Formula	Space group	System	Functional	Result
ordered ZnTe0.25Se0.75	P-43m, no. 215	-	GGA-PBE	hole mass (harmonic mean over directions) 0.200 m_e
defect chalcopyrite cadmium gallium selenide	I-4, no. 82	+4.5% (001) biaxial strain	r2SCAN meta-GGA	hole mass (harmonic mean over directions) 0.567 m_e; energy relative to the unstrained cell 12.44 meV/atom; mean in-plane stress, positive in tension 1.625 GPa